Simulation summary

| Compound | Symmetry | Method | Remark | Result |
|---|---|---|---|---|
| palladium(II) bromide | R-3m | rev-vdW-DF2 | doubtful | D(E) averaged from about 0.4 eV below to about 0.4 eV above EF 1.348 states/eV per atom |
| Cu₃RhN (copper rhodium nitride) | Pm-3m | GGA-PBE | - | largest atomic spin magnetic moment 0.332 μB |